Simulation summary

| Crystal | Symmetry | Case | Method | Remark | Result |
|---|---|---|---|---|---|
| Rb2H2SeO2Cl4 | Cmc21 | neutral H vacancy (site 1 of 2), 44-atom cell | DFT (r2SCAN) | - | computed widest gap near the Fermi level 1.741 eV; computed gap between filled and empty levels 1.741 eV |
| LaPt2Zn2 | I4/mmm, tetragonal | - | HSE12s | - | density of states within about 0.4 eV of the Fermi level 0.373 states/eV per atom |
| MgCu6Zn6 (10-11) | P6/mmm, hexagonal | film 11.4 angstroms in thickness | DFT (r2SCAN) | - | work function 4.50 eV |
| Sr2Rh | - | slab cut parallel to the (111) plane, approx. thickness 8 Å, Ca instead of the outermost Sr | DFT (PBEsol) | - | work function 2.70 eV |
| Pb3Sn2SeTe4 (100) | I4/mmm, tetragonal | film 8.9 angstroms in thickness | HISS | doubtful: it includes the strain energy of another functional's geometry | surface energy 0.20 J/m² |
| Ba2Pt3AgSn4 | P-4m2 | neutral Sn vacancy (site 3 of 3), 30-atom cell, from the pure elements | DFT (r2SCAN) | - | formation energy 1.54 eV |
| CaGeTe2 | Pm, monoclinic | aluminum at the germanium position, site fraction 1/8 | DFT (r2SCAN) | - | lattice constant a 4.527 Å; lattice constant b 4.344 Å; lattice constant c 6.356 Å; mean distance from the doped site to its 3 nearest neighbours 2.738 Å; change in volume per atom -0.078 % |
| RbFeS2 (001) | C2/c, monoclinic | film 9.5 angstroms in thickness | DFT (r2SCAN) | - | largest spin moment on one atom 2.207 μB |
| BaPtSn3 | Fmm2, orthorhombic | - | hybrid DFT (HSE06) | - | computed band gap 0.00 eV |
| V5Si (010) | Cmmm, orthorhombic | film 18.3 angstroms in thickness | HSE12s | doubtful: it includes the strain energy of another functional's geometry | surface energy 3.25 J/m² |
| NbFe4B2 | - | slab cut parallel to the (100) plane, thickness ≈ 8 Å, indices referred to the ordered cell, Os substituted for the outermost Fe | MS-PBEl | - | density of states within about 0.2 eV of the Fermi level 0.940 states/eV per atom |
| TaMo4 | I4/mmm, tetragonal | manganese at the molybdenum position (8-fold site), site fraction 1/20 | DFT (r2SCAN) | - | density of states within about 0.4 eV of the Fermi level 0.519 states/eV per atom; spin polarisation near the Fermi level 15.63 %; net spin moment of the cell 2.143 μB; largest spin moment on one atom 3.268 μB |